Compound  Symmetry  Case  Theory  Cell length a [Å]  Cell length b [Å]  c-axis lattice parameter [Å]  Density [g/cm3]  Mean nearest-neighbor separation [Å]  Smallest first-neighbour distance of molybdenum [Å]
MoS3 (molybdenum trisulphide)  Imma, No. 74  +2% biaxial strain parallel to (001)  r2SCAN  6.966  8.216  5.467  4.079  2.259  2.339